Simulation summary

formula, space group, theory, remark, "E_mix (ref. YPO₄ and YAsO₄, both P6222) [meV/atom]"
Y₃AsP₂O₁₂, "C222, no. 21", HSE06, doubtful: the cell and its end members may not have kept one structure, 1.919